Computed values

According to r2SCAN, without spin-orbit coupling, over all directions, Be4ZnS5 in I-4 has a mean electron effective mass of 0.41 electron masses. At the r2SCAN+rVV10, without spin-orbit coupling, over all directions level, SnBaF6 in R-3 shows a mean electron effective mass of 0.66 electron masses.